NbSbBr (P-6m2) / PET-MAD-S 1.6 (machine-learned potential) (remark: doubtful: it includes the strain energy of another functional's geometry) / enthalpy of formation: -0.40 eV/atom
InB2AlN4 (P-4m2) / LDA / enthalpy of formation: -0.83 eV/atom